Computed values

crystal	symmetry	case	method	result
Hg2Mg2S3Se	P3m1, No. 156	-	PBE	a 4.198 Å; unit-cell edge length c 13.60 Å
In2GaAl3N6	P3m1	Si substituting for N (site 6 of 6), 1 in 18	r²SCAN	a 3.299 Å; unit-cell edge length c 16.26 Å; mean distance between the dopant and its 4 nearest neighbours 2.400 Å; change in cell volume per atom 4.466 %